{"compound": "RhSi3P3", "space_group": "P2_1", "system": "hole transport", "method": "r2SCAN + SOC", "maximum power factor per unit relaxation time (PF/τ) at 300 K [×10¹⁰ W/(m K² s)]": 13, "maximum power factor per unit relaxation time (PF/τ) at 600 K [×10¹⁰ W/(m K² s)]": 27, "maximum power factor per unit relaxation time (PF/τ) at 900 K [×10¹⁰ W/(m K² s)]": 35}
{"compound": "Bi2TiO5", "space_group": "Cmc2_1", "system": "electrons in the conduction band", "method": "r2SCAN + SOC", "maximum power factor per unit relaxation time (PF/τ) at 300 K [×10¹⁰ W/(m K² s)]": 3.5, "maximum power factor per unit relaxation time (PF/τ) at 600 K [×10¹⁰ W/(m K² s)]": 8.9, "maximum power factor per unit relaxation time (PF/τ) at 900 K [×10¹⁰ W/(m K² s)]": 14}
{"compound": "MgInF5", "space_group": "C2/c", "system": "electrons in the conduction band", "method": "r2SCAN + SOC", "maximum power factor per unit relaxation time (PF/τ) at 300 K [×10¹⁰ W/(m K² s)]": 3.2, "maximum power factor per unit relaxation time (PF/τ) at 600 K [×10¹⁰ W/(m K² s)]": 8.7, "maximum power factor per unit relaxation time (PF/τ) at 900 K [×10¹⁰ W/(m K² s)]": 16}
{"compound": "CaLa4Cu6S10", "space_group": "P-1", "system": "hole transport", "method": "HSE06 + SOC", "highest power factor normalised by the relaxation time at 300 K with a Seebeck coefficient of magnitude no less than 100 microvolts per K [×10¹⁰ W/(m K² s)]": 6.1}
{"compound": "HgZnS2", "space_group": "Pmn21", "system": "holes", "method": "HSE06 + SOC", "maximum power factor per unit relaxation time (PF/τ) at 300 K [×10¹⁰ W/(m K² s)]": 8.3, "maximum power factor per unit relaxation time (PF/τ) at 600 K [×10¹⁰ W/(m K² s)]": 20, "maximum power factor per unit relaxation time (PF/τ) at 900 K [×10¹⁰ W/(m K² s)]": 40}
{"compound": "MgZn3O4", "space_group": "Pmn21", "system": "electrons", "method": "r2SCAN + SOC", "maximum power factor per unit relaxation time (PF/τ) at 300 K [×10¹⁰ W/(m K² s)]": 2.1, "maximum power factor per unit relaxation time (PF/τ) at 600 K [×10¹⁰ W/(m K² s)]": 5.8, "maximum power factor per unit relaxation time (PF/τ) at 900 K [×10¹⁰ W/(m K² s)]": 10}
{"compound": "AlPS4", "space_group": "P222", "system": "electrons", "method": "r2SCAN + SOC", "maximum power factor per unit relaxation time (PF/τ) at 300 K [×10¹⁰ W/(m K² s)]": 12, "maximum power factor per unit relaxation time (PF/τ) at 600 K [×10¹⁰ W/(m K² s)]": 21, "maximum power factor per unit relaxation time (PF/τ) at 900 K [×10¹⁰ W/(m K² s)]": 24}
{"compound": "C5H7O2Tl", "space_group": "Iba2", "system": "electrons in the conduction band", "method": "r2SCAN + SOC", "maximum power factor per unit relaxation time (PF/τ) at 300 K [×10¹⁰ W/(m K² s)]": 6.0, "maximum power factor per unit relaxation time (PF/τ) at 600 K [×10¹⁰ W/(m K² s)]": 12, "maximum power factor per unit relaxation time (PF/τ) at 900 K [×10¹⁰ W/(m K² s)]": 14}